Calculated properties

BaAu2Sn2 (I4/mmm) | DFT-r2SCAN | unscreened Drude plasma frequency ħω_p 5.34 eV | energy of the lowest plasmon mode 10.56 eV | percentage of solar radiation absorbed by an opaque slab 41 % | visible transmittance T_vis at a film thickness of 10 nm 22 % | width of the hyperbolic frequency range 0.00 eV | average interband dielectric loss factor ε″ over the 800–2500 nm band 16
Nb₂Pt₉Ga (P4/mmm) | DFT-r2SCAN | unscreened Drude plasma frequency ħω_p 2.43 eV | lowest of the three principal unscreened plasma energies 1.83 eV | energy of the lowest plasmon mode 13.16 eV | percentage of solar radiation absorbed by an opaque slab 41 % | visible transmittance T_vis at a film thickness of 10 nm 12 % | width of the hyperbolic frequency range 0.00 eV
ScPd₉Zn₂ (P4/mmm) | DFT-r2SCAN | unscreened Drude plasma frequency ħω_p 4.48 eV | lowest of the three principal unscreened plasma energies 3.87 eV | percentage of solar radiation absorbed by an opaque slab 36 % | visible transmittance T_vis at a film thickness of 10 nm 16 % | width of the hyperbolic frequency range 0.00 eV | average interband dielectric loss factor ε″ over the 800–2500 nm band 36
Sr₂CuZn₆Al (R-3m) | DFT-r2SCAN | unscreened Drude plasma frequency ħω_p 3.54 eV | lowest of the three principal unscreened plasma energies 3.34 eV | energy of the lowest plasmon mode 11.17 eV | negative of the ratio of the real to the imaginary part of the permittivity at 633 nm 0.37 | percentage of solar radiation absorbed by an opaque slab 35 % | visible transmittance T_vis at a film thickness of 10 nm 21 %
Y₆Zn₂₃ (Fm-3m) | DFT-r2SCAN | unscreened Drude plasma frequency ħω_p 3.34 eV | energy of the lowest plasmon mode 12.78 eV | negative of the ratio of the real to the imaginary part of the permittivity at 633 nm 0.12 | percentage of solar radiation absorbed by an opaque slab 38 % | visible transmittance T_vis at a film thickness of 10 nm 19 % | average interband dielectric loss factor ε″ over the 800–2500 nm band 44
Au₃TiTe₄ (P-43m) | r2SCAN+rVV10 | unscreened Drude plasma frequency ħω_p 2.58 eV | energy of the lowest plasmon mode 14.56 eV | percentage of solar radiation absorbed by an opaque slab 64 % | visible transmittance T_vis at a film thickness of 10 nm 41 % | average interband dielectric loss factor ε″ over the 800–2500 nm band 4.2
BaAgO₂ (P4/mmm) | DFT-r2SCAN | unscreened Drude plasma frequency ħω_p 4.26 eV | lowest of the three principal unscreened plasma energies 0.40 eV | energy of the lowest plasmon mode 2.36 eV | interband threshold energy E_ib 1.45 eV | width of the transparent region above the plasmon frequency 0.00 eV | percentage of solar radiation absorbed by an opaque slab 55 %
Sc₂MgAl (P4/mmm) | DFT-r2SCAN | unscreened Drude plasma frequency ħω_p 4.07 eV | lowest of the three principal unscreened plasma energies 4.01 eV | energy of the lowest plasmon mode 13.19 eV | negative of the ratio of the real to the imaginary part of the permittivity at 633 nm 0.08 | percentage of solar radiation absorbed by an opaque slab 45 % | visible transmittance T_vis at a film thickness of 10 nm 23 %
La3BiNTe (P21/m) | r2SCAN+rVV10 | unscreened Drude plasma frequency ħω_p 2.13 eV | lowest of the three principal unscreened plasma energies 1.83 eV | energy of the lowest plasmon mode 11.82 eV | percentage of solar radiation absorbed by an opaque slab 70 % | visible transmittance T_vis at a film thickness of 10 nm 49 % | width of the hyperbolic frequency range 0.00 eV
LaAg₂Al₅ (Immm) | DFT-r2SCAN | unscreened Drude plasma frequency ħω_p 4.38 eV | lowest of the three principal unscreened plasma energies 3.61 eV | energy of the lowest plasmon mode 13.17 eV | percentage of solar radiation absorbed by an opaque slab 37 % | visible transmittance T_vis at a film thickness of 10 nm 13 % | width of the hyperbolic frequency range 0.00 eV
L10 PdZn | DFT-r2SCAN | unscreened Drude plasma frequency ħω_p 7.43 eV | lowest of the three principal unscreened plasma energies 6.38 eV | negative of the ratio of the real to the imaginary part of the permittivity at 633 nm 0.63 | percentage of solar radiation absorbed by an opaque slab 32 % | visible transmittance T_vis at a film thickness of 10 nm 39 % | width of the hyperbolic frequency range 0.00 eV
Sc2TaRu3 (Cmmm) | DFT-r2SCAN | unscreened Drude plasma frequency ħω_p 5.17 eV | lowest of the three principal unscreened plasma energies 4.97 eV | energy of the lowest plasmon mode 12.61 eV | percentage of solar radiation absorbed by an opaque slab 47 % | visible transmittance T_vis at a film thickness of 10 nm 21 % | width of the hyperbolic frequency range 0.00 eV